Compound	Symmetry	System	Method	Remark	Energy of formation [eV per atom]	measured
MgCdZn₄O₆	Cmmm, No. 65	-	DFT (LDA)	-	-2.0	-
Zr₂PdGa	P4/mmm, No. 123	-	SevenNet-l3i5 (machine-learned potential)	doubtful: it relaxed to a cell whose proportions differ from the given one's by over 8%	-0.6	-
Ga₂Al₃O₈	C2/m, No. 12	-	DFT-HSE06	doubtful: it includes the strain energy of another functional's geometry	-2.4	-
YTi₂Co₂	I4/mmm, No. 139	-	DFT-r2SCAN	-	-0.2	-
Zn₃Al₂Si₃N₈	Pm, No. 6	-	DFT-HSE06	-	-0.6	-
SrNi₂Si	Pmmn, No. 59	-	DFT-PBEsol	-	-0.5	-
MoPt₂	Immm, No. 71	-	rev-vdW-DF2	doubtful: it includes the strain energy of another functional's geometry	-0.4	-
Zn3AsPO8	P1	-	DFT-r2SCAN	-	-1.9	-
Y₄N₂Br₅Cl	Cm, No. 8	-	TPSS	doubtful: it includes the strain energy of another functional's geometry	-2.0	-
rock-salt zinc oxide	-	-	DFT-PBEsol	-	-1.4	ZnO (P63mc): formation enthalpy = -348.28 kJ/mol (298.15 K)
Eu₃Bi₂S₄F₄	I4/mmm, No. 139	sheet, 1L	HSE06+D3(BJ)	doubtful: it includes the strain energy of another functional's geometry	-2.4	-
La₂IrAg	R3̄m, No. 166	-	SG4	doubtful: it includes the strain energy of another functional's geometry	-0.4	-
MnIr₃	P6₃/mmc, No. 194	-	DFT-r2SCAN	not the ground state	-0.2	-
TaWMoSe₆	Cm, No. 8	-	rVV10	-	-0.6	-
Co₅NiB₂	C2, No. 5	-	DFT-r2SCAN	doubtful: the cell's symmetry or starting geometry may have kept it from a lower structure	-0.1	-
BaPtNiAl₅	Imm2, No. 44	-	SOGGA	doubtful: it includes the strain energy of another functional's geometry	-0.6	-
MgSc₂Pd₃	P3̄m1, No. 164	-	MACE-MPA-0 (machine-learned potential)	-	-0.9	-
SrCaBi₂O₆	R3, No. 146	-	DFT-r2SCAN	doubtful: this method may have relaxed the cell to another structure than the given one	-2.0	-
LaIr₂GeSi	I4mm, No. 107	-	r²SCAN+SOC	doubtful: it includes the strain energy of another functional's geometry	-1.0	-
Ru3CuAl4	P4/mmm	-	DFT-PBEsol	-	-0.6	-
PtCuZn₃	C2/c, No. 15	-	AM05	doubtful: it includes the strain energy of another functional's geometry	-0.3	-
SrCa₃FePtO₈	Amm2, No. 38	-	DFT-PBEsol	-	-2.2	-
SrFeRuO₆	P312, No. 149	-	AM05	doubtful: it includes the strain energy of another functional's geometry	-1.5	-
V₄MoPt₅	P4/mmm, No. 123	-	DFT-PBEsol	-	-0.5	-